Simulation summary

Task: estimate the r2SCAN result for tetragonal LaNiGa3 (space group I4mm).
Answer: density 7.21 g/cm3, decomposition energy (negative if stable) -7 meV atom⁻¹, atomization energy per atom 4.08 eV atom⁻¹ and density of states at the Fermi level 0.46 per eV per atom

Task: estimate the r2SCAN result for orthorhombic LaNiIn2 (space group Cmcm).
Answer: density 7.83 g/cm3, decomposition energy (negative if stable) 10 meV atom⁻¹, atomization energy per atom 3.87 eV atom⁻¹ and density of states at the Fermi level 0.50 per eV per atom

Q: What does r²SCAN+rVV10 give for Zr2S (space group Pnnm)?
A: The density is 6.41 g/cm3, the decomposition energy (negative if stable) is -11 meV atom⁻¹, the atomization energy per atom is 6.30 eV atom⁻¹ and the density of states at the Fermi level is 0.55 per eV per atom.

Task: estimate the r²SCAN+rVV10 result for tetragonal lithium gallium telluride (LiGaTe2) (space group P41212).
Answer: density 4.48 g/cm3, decomposition energy (negative if stable) 54 meV atom⁻¹ and atomization energy per atom 3.08 eV atom⁻¹

Q: What does r²SCAN+rVV10 give for rhombohedral CsTi6InSnBi4 (space group R3m)?
A: The density is 7.20 g/cm3, the decomposition energy (negative if stable) is 87 meV atom⁻¹, the atomization energy per atom is 3.88 eV atom⁻¹ and the density of states at the Fermi level is 0.74 per eV per atom.

Task: estimate the PBEsol result for monoclinic Bi2Zr5O13 (space group P21/c).
Answer: density 6.96 g/cm3 and decomposition energy (negative if stable) 35 meV atom⁻¹

Q: What does r²SCAN+U give for MoO3 (space group Pc)?
A: The density is 4.10 g/cm3.
As measured, MoO3 (molybdite, orthorhombic, Pnma) has a density of 4.692 g/cm³ (294 K).

Task: estimate the r2SCAN result for RbY2CuS4 (space group Cmcm).
Answer: density 4.04 g/cm3, decomposition energy (negative if stable) -24 meV atom⁻¹ and atomization energy per atom 5.00 eV atom⁻¹

Task: estimate the r2SCAN result for Cd2SiO4 (space group Pnma).
Answer: density 5.75 g/cm3, decomposition energy (negative if stable) -10 meV atom⁻¹ and atomization energy per atom 4.67 eV atom⁻¹

Q: What does r2SCAN give for tetragonal BaIrGe3 (space group I4mm)?
A: The density is 8.53 g/cm3, the decomposition energy (negative if stable) is -20 meV atom⁻¹, the atomization energy per atom is 4.72 eV atom⁻¹ and the density of states at the Fermi level is 0.34 per eV per atom.

Task: estimate the r²SCAN+rVV10 result for monoclinic Rb2Mo3Tc3Sb3Se3 (space group Pm) (spin polarization neglected).
Answer: density 6.33 g/cm3 and atomization energy per atom 4.48 eV atom⁻¹

Task: estimate the r²SCAN+U result for orthorhombic Rh2W3O12 (space group Pbcn).
Answer: density 5.65 g/cm3 and decomposition energy (negative if stable) 84 meV atom⁻¹

Task: estimate the r2SCAN result for half-Heusler ZrPtSn.
Answer: density 10.37 g/cm3, decomposition energy (negative if stable) -266 meV atom⁻¹ and atomization energy per atom 6.00 eV atom⁻¹

Q: What does r²SCAN+rVV10 give for cubic NbInGa6Sb8 (space group F-43m)?
A: The density is 5.57 g/cm3, the decomposition energy (negative if stable) is 171 meV atom⁻¹ and the atomization energy per atom is 3.19 eV atom⁻¹.

Task: estimate the PBEsol result for rhombohedral LaB2C (space group R-3m).
Answer: density 5.69 g/cm3, decomposition energy (negative if stable) 27 meV atom⁻¹ and density of states at the Fermi level 0.34 per eV per atom

Task: estimate the r2SCAN result for trigonal K2ZnMo2O8 (space group P-3m1).
Answer: density 3.37 g/cm3, decomposition energy (negative if stable) 80 meV atom⁻¹ and atomization energy per atom 4.94 eV atom⁻¹

Q: What does r²SCAN+rVV10 give for 6H hexagonal perovskite rubidium magnesium chloride?
A: The density is 2.88 g/cm3, the decomposition energy (negative if stable) is -10 meV atom⁻¹ and the atomization energy per atom is 3.61 eV atom⁻¹.
In experiments on it, the density is 2.77 g/cm³ (6H, single crystal).

Q: What does r²SCAN+U give for NiMn2O4 (space group P4122)?
A: The density is 5.21 g/cm3 and the decomposition energy (negative if stable) is -10 meV atom⁻¹.

Q: What does r2SCAN give for tetragonal YHf2N4 (space group I-42d)?
A: The density is 10.29 g/cm3, the decomposition energy (negative if stable) is 284 meV atom⁻¹, the atomization energy per atom is 6.69 eV atom⁻¹ and the density of states at the Fermi level is 0.29 per eV per atom.

Q: What does r²SCAN+rVV10 give for monoclinic ZnGa2Se2S2 (space group C2)?
A: The density is 4.58 g/cm3, the decomposition energy (negative if stable) is 22 meV atom⁻¹ and the atomization energy per atom is 3.56 eV atom⁻¹.

Q: What does r2SCAN give for BaYAgSeS2 (space group P21/m)?
A: The density is 5.08 g/cm3, the decomposition energy (negative if stable) is 2 meV atom⁻¹ and the atomization energy per atom is 4.80 eV atom⁻¹.

Q: What does r2SCAN give for hexagonal manganese monogermanide (MnGe) (space group P63/mmc)?
A: The density is 6.51 g/cm3, the decomposition energy (negative if stable) is 30 meV atom⁻¹, the atomization energy per atom is 3.68 eV atom⁻¹ and the density of states at the Fermi level is 0.27 per eV per atom.

Q: What does PBEsol give for KSbS2 (space group P2/c)?
A: The density is 3.63 g/cm3 and the decomposition energy (negative if stable) is 22 meV atom⁻¹.
When KSbS2 (monoclinic, C2/c) is measured, the density is 3.26 g/cm³ (X-ray density).

Q: What does r2SCAN give for monoclinic La3ThV4O12 (space group Pm)?
A: The density is 7.10 g/cm3, the decomposition energy (negative if stable) is 26 meV atom⁻¹ and the atomization energy per atom is 6.82 eV atom⁻¹.

Q: What does r2SCAN give for orthorhombic Ca2AuSi3 (space group Fmmm)?
A: The density is 4.71 g/cm3, the decomposition energy (negative if stable) is -75 meV atom⁻¹, the atomization energy per atom is 4.29 eV atom⁻¹ and the density of states at the Fermi level is 0.12 per eV per atom.

Task: estimate the r2SCAN result for cubic PbPtTe (space group P213).
Answer: density 11.85 g/cm3, decomposition energy (negative if stable) -15 meV atom⁻¹, atomization energy per atom 4.01 eV atom⁻¹ and density of states at the Fermi level 0.19 per eV per atom

Q: What does r²SCAN+D4 give for rhombohedral Lu2C (space group R-3m)?
A: The density is 9.82 g/cm3, the decomposition energy (negative if stable) is -81 meV atom⁻¹ and the density of states at the Fermi level is 0.42 per eV per atom.

Task: estimate the r²SCAN+rVV10 result for trigonal Sc7Zr2N6 (space group P-31m).
Answer: density 4.53 g/cm3, decomposition energy (negative if stable) 45 meV atom⁻¹, atomization energy per atom 6.45 eV atom⁻¹ and density of states at the Fermi level 0.24 per eV per atom

Task: estimate the r2SCAN result for orthorhombic Ir5PtBeZnAl4 (space group Imm2).
Answer: density 14.13 g/cm3, decomposition energy (negative if stable) 49 meV atom⁻¹, atomization energy per atom 5.95 eV atom⁻¹ and density of states at the Fermi level 0.13 per eV per atom

Task: estimate the r²SCAN+D4 result for trigonal Pt5Te7 (space group P3m1).
Answer: density 10.99 g/cm3, decomposition energy (negative if stable) 84 meV atom⁻¹ and density of states at the Fermi level 0.09 per eV per atom

Q: What does r2SCAN give for hexagonal Cr6C5N (space group P-62m)?
A: The density is 6.58 g/cm3, the decomposition energy (negative if stable) is 95 meV atom⁻¹, the atomization energy per atom is 5.37 eV atom⁻¹ and the density of states at the Fermi level is 0.22 per eV per atom.

Task: estimate the r2SCAN result for trigonal KSrSc4Au6Ge6 (space group P3).
Answer: density 8.63 g/cm3, atomization energy per atom 4.10 eV atom⁻¹ and density of states at the Fermi level 0.376 per eV per atom